DFT results

1. monoclinic InGa2Al2N5 in Cm: r²SCAN ⟨d⟩ from the N site to its 4 NNs 1.972 angstrom
2. monoclinic In5AlN6 in Cm: r²SCAN ⟨d⟩ from the N site to its 4 NNs 2.124 angstrom